Simulation summary

| Compound | Symmetry | Functional | V/N [Å^3/atom] |
|---|---|---|---|
| hexagonal CoNi₆Sb | P6̄m2 | hybrid DFT (HSE06) | 12 |
| Zn6Te5S | Cm | HSE06+D3(BJ) | 25 |